First-principles data

[r2SCAN+rVV10] S monomer on Pt(100): adatom–Pt bond length (shortest) at the lowest-barrier diffusion transition state = 2.19 angstrom, hTS of the easiest hop (zero at the clean surface's outermost atom) = 1.71 angstrom, net Bader charge at the saddle point of the lowest-energy hopping path = -0.11 e, absolute Hirshfeld spin moment of the adatom at the saddle point of the easiest hop = 0.00 μ_B
[r2SCAN molecular dynamics] fluorinated monoclinic HfO2(-111), with 18.3 F per nm², one impact of a neutral 25 eV Ne atom, incident along the normal, on a line that passes 1.14 Å from F 1.0 Å above the top and 1.30 Å from Hf 0.5 Å below the top, slab at 0 K, depths below the host's highest atom, negative above it (remark: one trajectory, not a mean): nearest-neighbor distance dNN of the projectile at 0.8 fs = 2.79 angstrom, nearest-neighbor distance dNN of the projectile at 5 fs = 2.21 angstrom, nearest-neighbor distance dNN of the projectile at 9.3 fs = 1.71 angstrom, nearest-neighbor distance dNN of the projectile at 13.9 fs = 1.48 angstrom, nearest-neighbor distance dNN of the projectile at 19.1 fs = 1.87 angstrom, nearest-neighbor distance dNN of the projectile at 24.7 fs = 1.67 angstrom
[TASK on r2SCAN geometries] tellurium-doped GaSb (F-43m) with a dopant concentration of 5.5×10²⁰ atoms/cm³ (3.12% of the antimony replaced), without spin-orbit coupling, r2SCAN+rVV10 cell size and shape kept as before doping, periodically spaced neutral dopants (remark: the same calculation in HSE06 missed its lab check; the sampled k-points may miss some valleys): Fermi level position above the VBM = 1.423 eV, upward shift of the absorption onset energy = 0.592 eV, m*_opt (electrons) = 0.181 mₑ, Drude plasma frequency = 2.05 eV
[r2SCAN-D4//ωB97X-D3(BJ)] the gas-phase dissociative electron attachment e⁻ + P(NEt2)2(OH) → P(NEt2)2⁻ + OH (remark: not checked against measurements): minimum energy thermochemically required for the reaction at 0 K = 3.45 eV
[optB86b-vdW on r2SCAN geometries] PtAl2 [Fm-3m], Au dopant on a Pt site (Au_Pt) (remark: not checked against measurements): Au impurity formation energy, referenced to bulk Au and bulk Pt = 1.25 eV
[r2SCAN] an O vacancy with added H near the interface of amorphous HfO2 on amorphous SiO2, 5.5 Å into the amorphous SiO2 from interface 1 (remark: one site in one model; a metastable level in HSE06; the same calculation in HSE06 missed its lab check): thermodynamic charge-state transition energy (+1/0) measured from the valence band top of amorphous HfO2 = 3.56 eV
[r2SCAN with semicore states] amorphous In-Ga-Zn oxide (In:Ga:Zn = 4:1:1), O atom (bonded to 1 In and 3 Zn at 1.92 to 2.12 Å), defect-free, quenched sample 7 (remark: such values missed their lab check; a learned potential made the glass): ¹⁷O quadrupole coupling C_Q (eQV_zz/h) = 3.46 MHz
[r2SCAN ΔSCF] amorphous In-Ga-O with In:Ga = 2:1, nearest metal to an H on metal at an O vacancy holding two H (charge 0) (remark: not checked against measurements; a learned potential made the glass; some sites aren't minima in HSE06; some sites include a lasting rearrangement of the glass): average In 3d chemical shift at 7 indium sites from the mean indium binding energy in the defect-free film = 0.04 eV, lowest In 3d chemical shift from the mean indium binding energy in the defect-free film (7 sites where the atom is indium) = -0.20 eV, shift in In 3d core-electron binding energy (ΔCEBE) from the In average of the film without defects, maximum of 7 indium sites = 0.40 eV, 1σ spread of the In 3d core-level binding-energy shift over 7 sites where that atom is In = 0.23 eV, relative In 3d binding energy (In mean in the defect-free film set to zero), mean across the 3 sites with 4 O + 1 H coordination = -0.11 eV, relative In 3d binding energy (In mean in the defect-free film set to zero), mean across the 4 sites with 5 O + 1 H coordination = 0.15 eV
[r2SCAN] Al [Fm-3m], Na diffusing by the vacancy mechanism, substitutional on the Al site, paired with V_Al (remark: this method missed its lab check on differences between solutes): Ea for diffusion, equilibrium cv = 1.32 eV, activation energy of diffusion at a fixed vacancy concentration = 0.59 eV
[r2SCAN ΔSCF on r2SCAN+rVV10 geometries] bare α-Al2O3 (0001) substrate, surface O atom (bonded to 3 Al, and to N of the adsorbate; 0.2 Å below the adsorbate-free surface's top heavy atom) beside intact adsorbed NH, adsorbed at an areal density of 0.73/nm²: O 1s core-level binding energy (CLBE, from the surface's pre-adsorption vacuum level, aligned to one measured peak) = 537.21 eV, ΔBE(O 1s) vs. the substrate peak = 1.87 eV, initial-state contribution to the O 1s core-level shift relative to the substrate peak = 1.70 eV, screening component of the substrate-referenced oxygen 1s binding-energy shift = 0.17 eV
[RPBE//rev-vdW-DF2] the reaction Rh(acac)3* → Rh(acac)2* + acac* on Rh(211) precovered with 1.1 acac per nm², 1.78 nm² cell, acac: acetylacetonate (remark: any barrier to entering the layer is left out; DFT didn't follow the whole path): apparent activation energy relative to the gas-phase reactant = 2.72 eV
[r2SCAN+rVV10] a shorted capacitor of wurtzite ZnO (0001) between Ta-ended TaC(111) electrodes, 8 cation planes thick, rock-salt TaC strained to fit the film, single domain, planes counted from the interface that the polarization points away from (remark: not checked against measurements; an interface reacted): DOS(EF) of cation plane 1 = 0.072 per eV per cation, DOS(EF) of cation plane 2 = 0.041 per eV per cation, DOS(EF) of cation plane 3 = 0.026 per eV per cation, DOS(EF) of cation plane 4 = 0.014 per eV per cation, DOS(EF) of cation plane 5 = 0.0068 per eV per cation, DOS(EF) of cation plane 6 = 0.010 per eV per cation
[PBEsol ΔSCF on HSE06 geometries] SiO2-capped Si0.75Ge0.25(001) pseudomorphically strained to silicon, Si atom (bonded to 3 Si at 2.32 to 2.36 Å and 1 Ge at 2.40 Å; 3.9 Å from the defect's centre; 6.3 Å into the Si0.75Ge0.25 from the interface) at a Ge vacancy (charge 0; 6.3 Å into the Si0.75Ge0.25 from the interface) in a stack (remark: atoms' shifts narrowly missed their lab check; one small model of the interface; the alloy is an ordered stand-in; the frozen core made Si's shifts 12% too large in test molecules): EB(Si 2p) − ⟨EB⟩(Si 2p inside defect-free Si0.75Ge0.25) = -0.27 eV, Si 2p binding energy shift due to initial-state effects, relative to the line averaged over the Si0.75Ge0.25 interior before the defect is introduced = -0.22 eV, Si 2p CLS, final-state term (zero at the mean line inside defect-free Si0.75Ge0.25) = -0.05 eV
[r2SCAN] OsAl [Pm-3m], Sn diffusing by the vacancy mechanism, substitutional on the Os site, paired with V_Os (remark: this method missed its lab check; an upper bound): activation energy of diffusion at a fixed vacancy concentration = 2.86 eV
[B3LYP-D4/C-PCM] the third transition state in the aqueous cleavage of the Hf-O bond of Hf(OH)2F-OHf(OH)3 (a cluster model of HfO2) by H3PO4, 3 further explicit waters, etchant at 1 mol/L, a path on which the metal first binds the new group; at this point: Hf-O breaks: modulus of the imaginary frequency ωi = 46 cm⁻¹
[HSE06] polar Pca2₁ phase of HfO2 with 12.5 cat.% Y and 6.25 cat.% W, 0 GPa, Hf26Y4W2O64 quasirandom supercell, single configuration, single domain, 1-axis on the long axis, 3-axis on the polarization vector as defined from cubic fluorite (remark: not checked against measurements): elastic stiffness C44 = 88 GPa, elastic stiffness C55 = 69 GPa, elastic stiffness C66 = 109 GPa